inverse spinel NiGa2O4 (Imma) by r2SCAN => modulus of elasticity in shear 92 GPa, Young's modulus 241 GPa
Cu3ZnW4O16 (P1) by r²SCAN+U => modulus of elasticity in shear 56 GPa, Young's modulus 147 GPa
SrLa2O4 (Fd-3m) by r2SCAN => modulus of elasticity in shear 33 GPa, Young's modulus 88 GPa
ScAl3N4 (Pmn21) by r2SCAN => modulus of elasticity in shear 94 GPa, Young's modulus 241 GPa
K2CeMnO4 (P2/m) by r²SCAN+U => modulus of elasticity in shear 39 GPa, Young's modulus 102 GPa
LiGaSi2O6 (C2/c) by r²SCAN+rVV10 => modulus of elasticity in shear 72 GPa, Young's modulus 182 GPa
InSb2Te (P4/mmm) by r²SCAN+rVV10 => modulus of elasticity in shear 23 GPa, Young's modulus 60 GPa
Co2Ga2Ge (P-3m1) by r2SCAN => modulus of elasticity in shear 82 GPa, Young's modulus 210 GPa